{"compound": "intermetallic Zr4FeAg", "space_group": "P4/mcc, tetragonal", "method": "PBEsol", "elastic constant C33 [GPa]": 139.1, "elastic constant C44 [GPa]": 25.28, "Hill-averaged Poisson ratio": 0.401, "longitudinal sound velocity vl (polycrystalline) [km s⁻¹]": 4.320, "polycrystalline shear wave velocity [km s⁻¹]": 1.755, "θD from elastic constants [K]": 220.5}
{"compound": "intermetallic Ir2Rh(001) surface", "space_group": "Immm, orthorhombic", "system": "film thickness 12.1 Å", "method": "r²SCAN", "DOS near EF (about ±0.2 eV) [states/eV per atom]": 1.309}
{"compound": "Sr3SSe2", "space_group": "Immm", "system": "(010) surface, 12.3 Å film", "method": "v2-sregTM", "computed minimum direct energy gap [eV]": 2.441}
{"compound": "intermetallic Ti2Pd2Sn(0001) surface", "space_group": "R-3m, rhombohedral", "system": "film thickness 9.5 Å", "method": "WC", "remark": "doubtful: it includes the strain energy of another functional's geometry", "γ_surf [J/m^2]": 1.76}
{"compound": "stannite ZnCu2GeTe4", "system": "titanium substitutional on zinc, 1 out of 4", "method": "vdW-DF2", "remark": "doubtful: it includes the strain energy of another functional's geometry", "ΔE_sub [eV]": -0.33}
{"compound": "strontium indium tin oxide SrIn2SnO6", "space_group": "R-3, rhombohedral", "system": "(11-20) slab, film thickness 8.3 Å", "method": "r2SCAN+rVV10", "computed minimum direct energy gap [eV]": 2.337}
{"compound": "aluminum niobium carbide AlNbC2", "space_group": "R-3m, rhombohedral", "system": "(11-20) slab, film thickness 9.3 Å", "method": "WC", "electron work function [eV]": 4.28}
{"compound": "intermetallic Sr2CuGa(11-20) surface", "space_group": "R3m, rhombohedral", "system": "film thickness 6.5 Å", "method": "r²SCAN", "electron work function [eV]": 2.80}
{"compound": "indium nickel fluoride InNiF6", "space_group": "R-3, rhombohedral", "system": "(10-10) slab, film thickness 5.8 Å", "method": "r²SCAN", "mean nearest-neighbour (NN) spacing [Å]": 1.869, "extent of the slab's atomic coordinates along the surface normal [Å]": 6.367, "closest atom–atom distance [Å]": 1.708}
{"compound": "indium gallium aluminum antimonide In3GaAlSb5", "space_group": "Imm2, orthorhombic", "system": "neutral missing indium atom (site 2 of 3), 30-atom supercell", "method": "HSE06", "computed largest gap near EF [eV]": 0.446, "computed E_gap (HOMO-LUMO) [eV]": 0.000}
{"compound": "intermetallic La2Ir", "system": "(10-10)-cut slab, t ≈ 11 Å, outermost La atoms replaced with Ce", "method": "LDA", "electron work function [eV]": 2.96}
{"compound": "intermetallic Ti13Ni2", "space_group": "P-1, triclinic", "method": "HISS", "DOS near EF (about ±0.4 eV) [states/eV per atom]": 0.558}
{"compound": "wurtz-stannite AgCd2GaSe4", "space_group": "Pmn21", "system": "neutral Ag vacancy, 32-atom cell, from the pure elements", "method": "r²SCAN", "ΔEf [eV]": 1.22}
{"compound": "CaInBr3", "system": "(010) film, about 14 Å thick, with Ag for the outermost In", "method": "HISS+SOC", "computed minimum direct energy gap [eV]": 4.147}
{"compound": "InZr4C2S", "space_group": "P-6m2, hexagonal", "system": "neutral missing zirconium atom (site 1 of 2), 32-atom supercell", "method": "MGGAC", "DOS near EF (about ±0.4 eV) [states/eV per atom]": 0.301}
{"compound": "intermetallic Sc3Ru2Ga", "space_group": "P4/mmm, tetragonal", "method": "PBEsol", "elastic constant C33 [GPa]": 176.8, "elastic constant C44 [GPa]": 58.72, "Hill-averaged Poisson ratio": 0.295, "longitudinal sound velocity vl (polycrystalline) [km s⁻¹]": 5.541, "polycrystalline shear wave velocity [km s⁻¹]": 2.990, "θD from elastic constants [K]": 388.9}
{"compound": "ScZn2BiO6", "space_group": "R3", "system": "neutral O vacancy (site 2 of 2), 40-atom cell", "method": "r²SCAN", "average outward displacement of the defect's nearest neighbors [Å]": 0.131, "displacement d_max of the most displaced host atom [Å]": 0.355}
{"compound": "Cr2Co3Ni3", "space_group": "Pmmm", "system": "Mn substituting for Ni (next to 6 Co, 4 Cr and 2 Ni), 1 in 12", "method": "r2SCAN+rVV10", "DOS near EF (about ±0.4 eV) [states/eV per atom]": 1.173, "spin polarisation of the electronic states near the Fermi level [%]": 24.60, "total spin magnetic moment of the cell [Bohr magnetons]": 35.19, "highest spin magnetic moment among all atomic sites [Bohr magnetons]": 3.004}
{"compound": "Sc3InHf2N6", "space_group": "Pm", "system": "neutral Hf vacancy (site 2 of 2), 24-atom cell, from the pure elements", "method": "HSE06", "remark": "doubtful: it includes the strain energy of another functional's geometry", "ΔEf [eV]": 3.26}
{"compound": "RbAuBr4 (rubidium tetrabromoaurate)", "space_group": "P2_1/c, monoclinic", "system": "(001) slab, film thickness 17.5 Å", "method": "sX-LDA", "EA [eV]": 5.64}
{"compound": "MoTaS3Se", "space_group": "Cm, monoclinic", "system": "nanosheet, layer count 3", "method": "r2SCAN+D3(BJ)", "mean nearest-neighbour (NN) spacing [Å]": 2.445, "z_max − z_min of the atomic positions [Å]": 15.52, "average layer-to-layer distance [Å]": 6.136}
{"compound": "PbRuTeO6", "space_group": "P312", "system": "(11-20) surface, 5.3 Å film", "method": "HSE03", "computed E_gap [eV]": 1.30}
{"compound": "AlCaB3O7", "space_group": "Cmme, orthorhombic", "system": "neutral missing oxygen atom (site 2 of 3), 48-atom supercell", "method": "HSE06", "computed largest gap near EF [eV]": 4.762, "computed E_gap (HOMO-LUMO) [eV]": 4.762}
{"compound": "BiLa2SbO8", "space_group": "C2, monoclinic", "method": "rSCAN", "remark": "doubtful", "hole effective mass (harmonic mean over directions) [m_e]": 1.993}